| Formula | Space group | Case | Theory | Remark | Result |
|---|---|---|---|---|---|
| MgHg6Se5Te2 | R3m | -2.4% biaxial strain in the (0001) plane | PBEsol | - | volume per atom 29.3 A^3/atom |
| hexagonal Mo2P3 | P-6m2 | (0001) biaxial strain, ε = +0.75% | OFR2 | - | density of states N(E) averaged over approximately E_F ± 0.2 eV 0.213 states/eV per atom; strain energy 1.463 meV/atom; average in-plane stress (tensile positive) 2.004 GPa |
| orthorhombic Ti2Hf2CN3 | Pmm2 | - | HSE06 | doubtful: it includes the strain energy of another functional's geometry | ΔH_f -1.60 eV/atom |
| rhombohedral SrC6 | R-3m | - | HSEsol | - | lowest q = 0 optical phonon frequency ν_opt (minus sign if imaginary) 87.06 cm^-1 |